Calculated properties

CuGeNbSi (P4/nmm, #129) | r²SCAN | partial DOS of Nb 4d states at E_F per eV and Nb atom: 0.60 | partial DOS of Cu 3d states at E_F per eV and Cu atom: 0.043 | partial DOS of Ge 4s states at E_F per eV and Ge atom: 0.057 | partial DOS of Ge 4p states at E_F per eV and Ge atom: 0.069 | partial DOS of Si 3p states at E_F per eV and Si atom: 0.086